First-principles data

- Si segregated at the Σ7 (321)[1̄11] symmetric tilt grain boundary in fcc Ir, substituting for Ir 1.4 Å from the boundary plane, one solute atom per 0.83 nm²: DFT-r2SCAN (remark: this method missed its lab check) E_seg relative to a substitutional site in bulk Ir (negative if bound) -0.35 eV